Simulation summary

Q: What does r2SCAN and r2SCAN+rVV10 give for Ag3TaTe4 in No. 215?
A: The highest polar longitudinal frequency is 201 cm-1.

Q: What does DFT (r2SCAN) give for Sr4Cu2O7 in P21/c?
A: The highest polar longitudinal frequency is 700 cm-1.

Task: estimate the r2SCAN and r2SCAN+rVV10 result for Ca2SeTe in No. 166.
Answer: highest polar longitudinal frequency 246 cm-1

Task: estimate the DFT (r2SCAN) result for Sr2YTaO6 in P21/c.
Answer: highest polar longitudinal frequency 701 cm-1

Q: What does DFT (r2SCAN) give for KLaP2S6 in P21/c?
A: The highest polar longitudinal frequency is 644 cm-1.

Task: estimate the r2SCAN and PBEsol+U result for Ba2CoCu2O2S2 in No. 139.
Answer: highest polar longitudinal frequency 488 cm-1

Q: What does r2SCAN+U+rVV10 and HSE06 give for Cl2Mn4O7SiTe in No. 11?
A: The highest polar longitudinal frequency is 983 cm-1.

Q: What does r2SCAN and r2SCAN+rVV10 give for CuInSe2 in I-42m?
A: The highest polar longitudinal frequency is 306 cm-1.

Q: What does PBEsol+U give for Br2Cu3O4Sr2 in No. 139?
A: The highest polar longitudinal frequency is 625 cm-1.

Task: estimate the r2SCAN and r2SCAN+rVV10 result for P2Pd3S8 in No. 164.
Answer: highest polar longitudinal frequency 749 cm-1

Q: What does r2SCAN and r2SCAN+rVV10 give for KLaS4Si in No. 4?
A: The highest polar longitudinal frequency is 594 cm-1.

Q: What does DFT (r2SCAN) give for KPZn in No. 194?
A: The highest polar longitudinal frequency is 368 cm-1.

Task: estimate the r2SCAN and r2SCAN+rVV10 result for AgNbRb2Se4 in No. 70.
Answer: highest polar longitudinal frequency 325 cm-1

Q: What does r2SCAN and r2SCAN+rVV10 give for KAg2SbS4 in I-42m (remark: has imaginary modes)?
A: The highest polar longitudinal frequency is 392 cm-1.

Q: What does r2SCAN+U and PBEsol+U give for TmFeO3 in P63cm?
A: The highest polar longitudinal frequency is 687 cm-1.

Q: What does DFT (r2SCAN) give for CaMg2Se3 in No. 71?
A: The highest polar longitudinal frequency is 304 cm-1.